First-principles data

According to DFT (r2SCAN), BaInF5 (#14) has a per-atom electron population of the occupied F(2p) states of 5.7 and an occupied F 2p band centre relative to the VBM of -1.09 eV.
According to r2SCAN+U, CuMn2(PO4)3 (#2) has a per-atom electron population of the occupied O(2p) states of 5.0 and an occupied O 2p band centre relative to the VBM of -3.49 eV.
At the DFT (r2SCAN) level, La2Cu2Sn3 (#63) shows a per-atom electron population of the occupied Sn(5s) states of 1.4, an E_F-referenced center of mass of the occupied Sn 5s partial DOS of -7.75 eV, a per-atom electron population of the occupied Sn(5p) states of 2.9 and an E_F-referenced center of mass of the occupied Sn 5p partial DOS of -2.66 eV.
At the DFT (r2SCAN) level, Na2Au3Si2 (#12) shows a per-atom electron population of the occupied Au(5d) states of 9.7, an E_F-referenced center of mass of the occupied Au 5d partial DOS of -4.91 eV, a per-atom electron population of the occupied Si(3p) states of 3.3 and an E_F-referenced center of mass of the occupied Si 3p partial DOS of -3.46 eV.
According to DFT (r2SCAN), RhPt3B (#71) has a per-atom electron population of the occupied Rh(4d) states of 8.2, an E_F-referenced center of mass of the occupied Rh 4d partial DOS of -2.59 eV, a per-atom electron population of the occupied Pt(5d) states of 8.9, an E_F-referenced center of mass of the occupied Pt 5d partial DOS of -3.37 eV, a per-atom electron population of the occupied B(2p) states of 2.4 and an E_F-referenced center of mass of the occupied B 2p partial DOS of -5.55 eV.
According to DFT (r2SCAN), Tb2Co2I (#194) has a per-atom electron population of the occupied Tb(5d) states of 2.2, an E_F-referenced center of mass of the occupied Tb 5d partial DOS of -2.59 eV, a per-atom electron population of the occupied Co(3d) states of 7.8, an E_F-referenced center of mass of the occupied Co 3d partial DOS of -2.69 eV, a per-atom electron population of the occupied I(5p) states of 5.3 and an E_F-referenced center of mass of the occupied I 5p partial DOS of -5.35 eV.
According to DFT (r2SCAN), Li2PbSiSeS3 (#8) has a per-atom electron population of the occupied Pb(6s) states of 1.9, an occupied Pb 6s band centre relative to the VBM of -7.09 eV, a per-atom electron population of the occupied Pb(6p) states of 1.4, a per-atom electron population of the occupied Si(3p) states of 2.2, a per-atom electron population of the occupied Se(4p) states of 4.8 and an occupied Se 4p band centre relative to the VBM of -1.80 eV.
At the r2SCAN+U+rVV10 level, Na6MnBr6Cl2 (Fm-3m) shows a per-atom electron population of the occupied Mn(3d) states of 5.2, an occupied Mn 3d band centre relative to the VBM of -3.09 eV, a per-atom electron population of the occupied Br(4p) states of 5.7, an occupied Br 4p band centre relative to the VBM of -1.75 eV, a per-atom electron population of the occupied Cl(3p) states of 5.8 and an occupied Cl 3p band centre relative to the VBM of -1.85 eV.
At the r2SCAN+U+rVV10 level, Cu2HgI5 (P1) shows a per-atom electron population of the occupied Cu(3d) states of 9.8, an E_F-referenced center of mass of the occupied Cu 3d partial DOS of -2.76 eV, a per-atom electron population of the occupied Hg(5d) states of 10, an E_F-referenced center of mass of the occupied Hg 5d partial DOS of -6.66 eV, a per-atom electron population of the occupied I(5p) states of 5.4 and an E_F-referenced center of mass of the occupied I 5p partial DOS of -2.12 eV.
At the r2SCAN+U+rVV10 level, VS2F5 (#1) shows a per-atom electron population of the occupied V(3d) states of 2.8, an E_F-referenced center of mass of the occupied V 3d partial DOS of -5.44 eV, a per-atom electron population of the occupied S(3p) states of 3.5, an E_F-referenced center of mass of the occupied S 3p partial DOS of -4.32 eV, a per-atom electron population of the occupied F(2p) states of 5.5 and an E_F-referenced center of mass of the occupied F 2p partial DOS of -5.86 eV.
At the DFT (r2SCAN) level, Sc12Co5Ga (Immm) shows a per-atom electron population of the occupied Sc(3d) states of 1.9, an E_F-referenced center of mass of the occupied Sc 3d partial DOS of -1.42 eV, a per-atom electron population of the occupied Co(3d) states of 8.0, an E_F-referenced center of mass of the occupied Co 3d partial DOS of -1.80 eV, a per-atom electron population of the occupied Ga(4s) states of 1.3 and an E_F-referenced center of mass of the occupied Ga 4s partial DOS of -6.22 eV.
According to r2SCAN+rVV10, C16H36Ag2N4O5 (#5) has a per-atom electron population of the occupied Ag(4d) states of 9.8, an occupied Ag 4d band centre relative to the VBM of -2.05 eV, a per-atom electron population of the occupied C(2p) states of 2.8, an occupied C 2p band centre relative to the VBM of -5.38 eV, a per-atom electron population of the occupied O(2p) states of 4.8 and an occupied O 2p band centre relative to the VBM of -3.68 eV.